Within r2SCAN + T-matrix and Boltzmann transport, a nitrogen interstitial in 4H-carborundum (4H polytype, -1 charge state, defect concentration 1×10²⁰ cm⁻³, free-carrier scattering neglected, RTA at 300 K) (remark: this method missed its lab check on dopants that give free carriers; the defect's scattering is probably a little low) is found to have a phonon frequency f_50 at 50% of the accumulated κph of 2.6 THz and a phonon mean free path Λ corresponding to a normalized cumulative thermal conductivity of 50% of 1400 nm.
Within r2SCAN + T-matrix and Boltzmann transport, a nickel interstitial in corundum-type gallium sesquioxide (within the relaxation time approximation at 300 K, 1 × 10^20 defects per cm^3, each with charge +2 and 2 unpaired electrons, no scattering by free carriers) (remark: this method missed its lab check on dopants that give free carriers; the defect's scattering is probably a little low; leaves out scattering by the defect's spin or reorientation) is found to have a phonon frequency f_50 at 50% of the accumulated κph of 2.3 THz and a phonon mean free path Λ corresponding to a normalized cumulative thermal conductivity of 50% of 70 nm.
Within r2SCAN + T-matrix and Boltzmann transport, Si on O's site in ZnInGaO4 in R3m (ordered model, (1 Zn + 3 In)-coordinated O site, charge +4, Si relaxed off the site, like an interstitial beside a vacancy, no free-carrier scattering, 1e20 defects/cm³, 300 K, relaxation-time approximation) (remark: this method missed its lab check on dopants that give free carriers; the defect's scattering is probably a little low; the real, disordered material conducts heat much less well; rough, as an atom is too loosely held to be harmonic) is found to have a phonon frequency f_50 at 50% of the accumulated κph of 0.99 THz and a phonon mean free path Λ corresponding to a normalized cumulative thermal conductivity of 50% of 170 nm.